DFT results

gas-phase reaction TiCl2(NMe2)2 → TiCl(NMe2)2 + Cl by a collision-limit estimate on r2SCAN-D4//PBE0-D3(BJ) (remark: not checked against measurements) → log10 of an upper bound on the high-pressure rate constant in s⁻¹ (200 °C) -33.8, log10 of an upper bound on the high-pressure rate constant in s⁻¹ (300 °C) -25.0, log10 of an upper bound on the high-pressure rate constant in s⁻¹ (400 °C) -18.7
shorted capacitor of monoclinic (P21/c) HfO2 (001) between Ti-ended TiN(111) electrodes, 8 cation planes thick, clamped to the polar phase's lattice, twofold axis a along the polar phase's long axis, rock-salt TiN strained to fit the film, abrupt single-domain model by TASK on r2SCAN+rVV10 geometries (remark: the same calculation in HSE06 missed its lab check) → electron barrier (mean of both interfaces) 0.89 eV, hole barrier (mean of both interfaces) 4.55 eV
gas-phase reaction MoO2Br2 + HCl → MoO2BrCl + HBr by PBE0-D3(BJ)//ωB97X-D3(BJ) (remark: the same calculation in ωB97M-V missed its lab check on transition metals' reaction enthalpies) → reaction enthalpy at 298 K 5.7 kJ/mol
gas-phase reaction CoCp(cod) + NH3 → Co(NH2)(cod) + CpH, cod: 1,5-cyclooctadiene by CCSD(T)//PBE0-D3(BJ) (remark: not checked against measurements; the saddle lies below the separated products; the products need a change of spin; the barrier from the reactants' complex may be much higher) → activation enthalpy at 298 K (one step, from separated reactants) 225.6 kJ/mol
Si dangling bond (backed by three O) with B in place of the Si near the interface of SiO2 on Si(001), at a depth of 3.1 Å in amorphous SiO2 from interface 1 by HSE06 (remark: one site in one model) → net spin moment (charge state 0) 0.00 μB, length of the B atom's shortest bond, to O (charge state 0) 1.364 Å, intrinsic atomic orbital (IAO) charge of the B atom (charge state 0) 0.73 e
polar orthorhombic (Pca21) Hf0.5Zr0.5O2 with Al on 12.5% of the cation sites and F on 6.25% of the anion sites, fully relaxed Hf14Zr14Al4O60F4 supercell, one special quasi-random structure by PBEsol (remark: not checked against measurements; a more distorted form of the stress-free polar phase is lower) → lattice constant a 5.260 Å, lattice constant b 4.988 Å, lattice constant c 5.050 Å
amorphous TiO2 with 4.1 OH per nm², carrying the product of O-H* + Ru(EtCp)2 → O-Ru(EtCp)* + EtCpH, reaction Ru(EtCp)* + H2 → RuH* + EtCpH, 1.46 nm² cell by HSE06-D3(BJ)//r2SCAN+rVV10 (remark: not checked against measurements; a lower path may exist; one patch of a glass that a learned potential made; the saddle may be that of another motion) → transition-state energy (relative to the separated reactants) 3.66 eV
wurtzite Al0.83Sc0.17N doped with 4.17% Lu on the cation sites, no applied stress, one quasirandom Al38Sc8Lu2N48 supercell, lowest-energy route found for polarity inversion of 48 f.u., path unconstrained by LDA (remark: not checked against measurements) → switching barrier 74.2 meV per formula unit
Co(0001) with 1.2 I per nm² on its terrace, etch step *CoI + *I → CoI2(g) (the Co is an adatom, and takes I from the terrace), 0.84 nm² cell by r2SCAN+rVV10 (remark: the open-shell product is less sure) → zero-point correction to the reaction energy (to the separated products) -0.02 eV
SiH(NMe2)3 adsorbed on Si(100)-(2×1), with one Cl on each dimer atom, coverage 0.85 per nm², intact by r2SCAN+rVV10 (remark: the gap nearly closes, so it's sensitive to the cell and method) → shortest nonbonded distance from adsorbate H to surface Cl 2.82 Å, largest change in C-H bond length on adsorption 0.010 Å
carbon [P63/mmc, no. 194], decohesion between adjacent (10-10) planes, graphite-type, cut splitting one plane of atoms between the two sides by r2SCAN+rVV10 (remark: r2SCAN probably overstates the clean faces' magnetism; this cut was chosen for its relaxed work, and a flat one may break fewer bonds) → rigid separation energy (at a rigid opening of 1.4 Å) 10.661 J/m², rigid separation energy (at a rigid opening of 1.9 Å) 11.339 J/m², rigid separation energy (at a rigid opening of 2.6 Å) 11.637 J/m², rigid separation energy (at a rigid opening of 3.6 Å) 11.764 J/m², rigid separation energy (rigidly separated, far apart) 11.852 J/m²
H adatom defect in free-standing monolayer MoSe2 (2H phase) by HSE06 (remark: the same atoms are lower as another defect; such sites, shapes and spins missed their lab check) → height of the H atom above the sheet's outer atomic plane (charge 0) 1.16 Å, Bader charge of the H atom (charge 0) -0.07 e, net spin moment (charge -1) 0.0 μB, distance from the H atom to its nearest neighbour, Se (charge -1) 1.58 Å, height of the H atom above the sheet's outer atomic plane (charge -1) 1.17 Å, Bader charge of the H atom (charge -1) -0.16 e
wurtzite ZnO [P63mc], vacancy of O, net spin 1 μB at charge +1 and 0 μB at charge 0 by HISS (remark: one charge is never the lowest (negative U); such values missed their lab check) → vertical emission energy if radiative (electron capture at charge +1) 0.18 eV, vertical photoionization energy (electron release from charge 0) 2.72 eV, vertical emission energy if radiative (hole capture at charge 0) 0.75 eV, vertical photoionization energy (hole release from charge +1) 3.28 eV
adsorbate-free, SrO-terminated (001) slab of tetragonal SrTiO3, etch step PF3(g) → F (on 3 Sr and 1 Ti) + PF2 (on 1 O and 2 Sr) (PF3 breaking its P-F bond), in-plane supercell area: 1.21 nm2 by RPBE//r2SCAN+rVV10 (remark: not checked against measurements) → reaction energy (from the separated reactants to the product) -2.54 eV
gas-phase dissociative electron attachment e⁻ + Si(allyl)H3 → Si(allyl)H2⁻ (rearranged) + H by PBE0-D3(BJ)//ωB97X-D3(BJ) (remark: not checked against measurements) → thermochemical threshold energy at 0 K 2.39 eV
the aqueous cleavage of the Ge-Ge bond of Ge(GeH3)(OH)2-GeH3 (a cluster model of germanium) by HF with acetic acid, 3 further explicit waters, etchant at 1 mol/L, its parts already together, associative path by PBE0-D3(BJ)/SMD//B3LYP-D4 (remark: this method missed its lab check; the change with temperature is unreliable; ωB97M-V's barriers for Ge and SiGe are far above those from measured etch rates) → log10 of the Eyring rate per bond in s⁻¹ (80 °C, 1 mol/L of preassociated etchant) -7.7
α-cristobalite SiO2(101) with 4.9 Q³ silanols/nm², O atom (in a molecule with no bond to the surface; bonded to C; accepting 2 H bonds from O) of intact adsorbed butanal, surface concentration Γ = 0.61 nm⁻² by r2SCAN ΔSCF on r2SCAN+rVV10 geometries (remark: not checked against measurements; at best metastable, as a reacted form is lower) → core-level O 1s binding-energy shift (relative to O bonded to C in gaseous butanal) 0.54 eV, initial-state part of the O 1s shift (relative to O bonded to C in gaseous butanal) 1.51 eV, final-state (screening) part of the O 1s shift (relative to O bonded to C in gaseous butanal) -0.97 eV
cassiterite (tin dioxide), diffusion of interstitial copper, path: the lowest for long-range travel along one line, charge +1 by r²SCAN (remark: not checked against measurements) → migration barrier at a hydrostatic volume change of -1.5% 0.036 eV, migration barrier at a hydrostatic volume change of +1.5% 0.091 eV, migration barrier at -2% biaxial strain in the (001) plane 0.015 eV, migration barrier at +2% biaxial strain in the (001) plane 0.121 eV, migration barrier at -1% strain under uniaxial stress along [100] in the most favourable orientation 0.060 eV, migration barrier at +1% strain under uniaxial stress along [100] in the most favourable orientation 0.071 eV
single-atom Al on a suspended graphene sheet with a 4O-substituted divacancy rim by rev-vdW-DF2 on r2SCAN+rVV10 geometries (remark: not checked against measurements; a trap on the path costs more to leave) → barrier to pass through the sheet from where it lands 1.13 eV
non-crystalline HfO2 with 6.7 surface OH groups per square nanometer, reaction O-H* + Hf(MeCp)2Me(OMe) → O-Hf(MeCp)2Me* + MeOH (Hf(MeCp)2Me(OMe) = methoxo(methyl)bis(methylcyclopentadienyl)hafnium) at a full inhibitor layer of trimethoxy(propyl)silane (bound by Si(nPr)(OMe)3 + H* → SiC5H13O2* + CH4O; 2.5 per nm²), less one molecule per cell,, 1.19 nm² periodic slab model by HSE06-D3(BJ)//r2SCAN+rVV10 (remark: not checked against measurements; one patch of a glass that a learned potential made; the separated products may be too high) → reaction energy (from the separated reactants to the separated products) 0.93 eV
isolated system of one neutral krypton atom and one neutral thallium atom, lowest state identified, atoms colliding head-on, vs. initial relative kinetic energy by scalar-relativistic ωB97M-V (remark: not checked against measurements) → distance of closest approach (at 300 eV) 0.970 Å, distance of closest approach (at 1000 eV) 0.718 Å, distance of closest approach (at 3000 eV) 0.522 Å
a Si dangling bond (backed by one Ge, one O and one Si) near the interface of HfO2/SiO2 on Si0.75Ge0.25(001) strained to Si, 0.6 Å into the Si0.75Ge0.25 from interface 1, the upper (001) face of Si0.75Ge0.25 against SiO2, total charge 0, reaction: Si-H + H2O → Si-OH + H2 by HISS + transition-state theory with a kT/h prefactor (remark: one path at one site in one model; the molecule starts bonded to another atom; not checked against measurements) → log10 of the zero-point-corrected forward rate per second (at 125 °C) -32.4, log10 of the zero-point-corrected forward rate per second (at 400 °C) -13.7
AlN in the flat-layer P6_3/mmc-type hexagonal structure (planarity imposed), 25% of cation sites occupied by In, fully relaxed Al36In12N48 supercell, one special quasi-random structure by HSE06 on r2SCAN+rVV10 geometries (remark: not checked against measurements) → highest filled level relative to the wurtzite phase's (aligned at the anions) 0.92 eV, lowest empty level relative to the wurtzite phase's (aligned at the anions) 0.24 eV
180° domain wall parallel to (10-10) in Ga0.750Sc0.250N (wurtzite, P6_3mc), zigzag IDB* wall, 1 random configuration, cell size 216 sites by r2SCAN+rVV10 (remark: not checked against measurements; the path didn't fully converge) → mean barrier for the wall to move one step, held flat 386 mJ/m²